Calculated properties

Task: estimate the HSE12 result for monoclinic Cu2SiS3 (Cc) (+3% biaxial strain in the (001) plane).
Answer: electron effective mass 0.26 m₀

Q: What does DFT-PBEsol give for CsGeS3 (No. 2)?
A: The electron effective mass is 0.76 m₀.